Simulation summary

CuIn5Te8 [I-4m2] / r²SCAN+rVV10 / K0: 33 GPa
aluminium monoxycarbide [I-42d], (101) surface / r²SCAN+rVV10 / γ_surf: 2.41 J/m²
NdGd3Ge4O14 [R-3m] / HSE06 (remark: 4f levels left out) / theoretical smallest valence-to-conduction band separation at the same k-point: 4.89 eV
ZnBe3Se4 [I-42m], carriers: holes / a model fitted to full electron-phonon transport (PBEsol, on bands fitted to HSE06's, with spin-orbit coupling) / optimised power factor S²σ for hole doping (directional mean, model calibrated on full matrix elements): 10 μW/(cm K²)
Sr4V3O10 [I4/mmm] / r2SCAN / transparency bandwidth above the lowest plasmon energy: 1.35 eV / width of the photon-energy range with indefinite permittivity: 0.14 eV / C*: 15 / CIE 1976 lightness (L*): 44 / a* (CIE 1976 L*a*b*): -1 / b* color value (+ yellow, − blue): -15
TaNiB2 [Pnma], (001) surface, nonmagnetic calculation / r2SCAN / γ_surf: 2.95 J/m²
Ca2ScIn2GaO8 [P21/m] / HSE06 / theoretical band-gap energy: 4.35 eV
Sr3PbO4 [R3m], carriers: holes / HSE06 without spin-orbit coupling, averaged at 300 K, over all directions / HSE06 mean hole effective mass without spin-orbit coupling: 0.35 mₑ
Ir2HgZnIn4 [P42/m], temperature: 600, bands: hse06, carriers: holes, doping: 19 / r²SCAN's bands fitted to HSE06's (with spin-orbit coupling) / band gap used in the calculation (HSE06 with spin-orbit coupling): 0.33 eV
AcGaO3 [Pm-3m] / r2SCAN / total magnetic moment per atom: 0.00 μ_B/atom
Pb6ZrO8 [P21/c] / Meep, on r²SCAN with the gap of HSE06 / ER of the wire-grid polarizer (WGP) at 248 nm: 43.6 dB / 248 nm transmittance as a wire-grid polarizer: 42 %
KLaSn3Se5 [R3m], (10-17) surface / r2SCAN (remark: perhaps lowered by a distortion) / γ_surf: 0.28 J/m²
CdZn2InO4 [I-42m] / r2SCAN / calculated density: 6.23 g/cm^3 / E_hull (compound itself excluded from the hull): 154 meV/atom / cohesive energy per atom: 3.61 eV atom⁻¹ / Fermi-level density of states: 0.12 per eV per atom
In4S3 [Pnnm], temperature: 600, bands: hse06, carriers: holes, doping: 19 / r²SCAN's bands fitted to HSE06's (with spin-orbit coupling) / band gap used in the calculation (HSE06 with spin-orbit coupling): 1.13 eV
Hf4Si3AsTe4 [P21/m] / r2SCAN / formation energy: -0.82 eV atom⁻¹
SrAg4In8 [I4/mmm] / r2SCAN / formation energy: -0.18 eV atom⁻¹
NaSc3S4 [R-3m] / r²SCAN with the coupling to phonons / r2SCAN Sommerfeld coefficient: 14.10 mJ/(mol K²)
Ti2O3F2 [C2/c], temperature: 300, carriers: holes, doping: 19 / AMSET in r²SCAN / AMSET-calculated hole mobility μh at 300 K: 15 cm² V⁻¹ s⁻¹ / Seebeck coefficient calculated with AMSET at 300 K and a hole concentration of 10¹⁹ cm⁻³: 376 μV/K / p-type PF_max (AMSET, 300 K): 9.8 μW/(cm K²)
Cu2ZnSnTe2Se2 [C2] / r²SCAN+rVV10 / calculated density: 5.92 g/cm^3 / E_hull (compound itself excluded from the hull): 36 meV/atom / cohesive energy per atom: 3.32 eV atom⁻¹
Si3PON5 [P21] / fully quasi-harmonic phonons in HSE06 (with r²SCAN's k-mesh correction) / average linear thermal expansion coefficient at 300 K (HSE06, full QHA): 1.1 ×10⁻⁶ K⁻¹
La2GeP2O2 [P-4m2] / r²SCANh, of the electrons alone, at long wavelengths / Δn: 0.380 / refractive index: 2.887
TlPbTa3O7(TeO3)F2 [P212121] / r2SCAN / volume per atom: 15.8 Å³/atom
MnAg2 [P4/nmm] / r2SCAN / maximum local magnetic moment: 3.92 μ_B / μ0M: 0.00 T / unsigned degree of spin polarisation at EF: 0.00 % / FM stabilisation energy against the most favourable competing order: -98 meV per magnetic atom
Tl2SrTe2 [R-3m], carriers: both / HSE06 / minimum direct CB1–CB2 splitting near the CBM (HSE06, up to 5 eV): 0.46 eV / HSE06 hole effective mass along the lightest direction: 0.25 mₑ / mh* in the heaviest direction (HSE06): 0.39 mₑ / assured hole density-of-states effective mass (HSE06): 0.27 mₑ / hole Fermi surface complexity factor (HSE06): 0.9 / assured Nv*K* for holes (HSE06): 0.9
TlNdTe2 [R-3m], temperature: 300 / Boltzmann equation in PET-OMat, on a structure that the potential relaxed and DFT didn't / average phonon thermal conductivity at 300 K from Boltzmann transport with an ML potential: 0.70 W m-1 K-1 / phonon thermal conductivity in the direction of highest conductivity at 300 K from Boltzmann transport calculations with an ML potential: 0.75 W m-1 K-1 / smallest eigenvalue of κ_lat (ML potential, phonon BTE, T = 300 K): 0.60 W m-1 K-1 / ratio of largest to smallest principal lattice thermal conductivity at 300 K from the phonon Boltzmann equation with a machine-learnt potential: 1.25 / average isotopically pure lattice thermal conductivity at 300 K (BTE, machine-learning potential): 0.70 W m-1 K-1 / phonon ⟨Γ/ω⟩ at 300 K (MLIP, BTE): 5.20 %
stannite Cu2HgGeS4 / derived from AMSET without the carriers' screening of phonons (r²SCAN's bands fitted to HSE06's, with spin-orbit coupling), and from the phonons' Boltzmann equation (r²SCAN) / peak n-type ZT at 600 K with the lattice thermal conductivity scaled from 300 K: 0.34
K2NaPO4 [Pnma] / r2SCAN / static relative permittivity: 6.7
Hg2AsF6 [I4/mmm] / r²SCAN+rVV10 / calculated density: 6.21 g/cm^3 / E_hull (compound itself excluded from the hull): 190 meV/atom / cohesive energy per atom: 2.83 eV atom⁻¹ / Fermi-level density of states: 0.25 per eV per atom
GeAs3 [R-3m], temperature: 300, bands: hse06 / Boltzmann transport at a constant relaxation time (r²SCAN's bands fitted to HSE06's, with spin-orbit coupling) / intrinsic (undoped) thermoelectric power at 300 K: -15 μV/K
Ti6Si2B [P-62m], spin-orbit: if heavy / r2SCAN / logarithmic moment ω_log of the Eliashberg spectral function at the r2SCAN level, after any spin-orbit correction: 28.6 meV / product λ⟨ω²⟩ of EPC constant and mean square phonon frequency in r2SCAN, with any SOC correction: 224 meV²
L12 ScGa3 [Pm-3m] / r2SCAN / K0: 83 GPa
Pt2Te [P63/mmc] / r2SCAN / volume per atom: 19.6 Å³/atom